Computed values

hexagonal VIr$_{3}$B$_{4}$ (P6$_{3}$/m, No. 176); DFT-PBE; maximum local spin moment 1.460 Bohr magnetons
CrCoSi (Pnma); DFT-PBE; maximum local spin moment 2.250 Bohr magnetons
cubic Rb$_{2}$MnF$_{6}$, (111) in-plane biaxial strain of +1.6%; DFT-r2SCAN; maximum local spin moment 2.789 Bohr magnetons
Co3Pt2Ni3 (P4mm); DFT (LDA); maximum local spin moment 1.755 Bohr magnetons
orthorhombic HfTi$_{2}$VO$_{8}$ (Cmmm, No. 65), (010) in-plane biaxial strain of +1.6%; SCAN; maximum local spin moment 0.962 Bohr magnetons
orthorhombic Ti$_{2}$Mn$_{3}$O$_{8}$ (Cmce, No. 64); DFT-r2SCAN; maximum local spin moment 4.450 Bohr magnetons
orthorhombic WTi$_{3}$O$_{8}$ (C222, No. 21), (010)-plane biaxial strain: +3%, cell clamped out of plane; DFT-PBEsol; maximum local spin moment 0.335 Bohr magnetons; strain energy 28.42 meV/atom; average in-plane normal stress (+ tensile, − compressive) 12.29 GPa
V2SbO6 (P42nm); PBE+U; maximum local spin moment 1.870 Bohr magnetons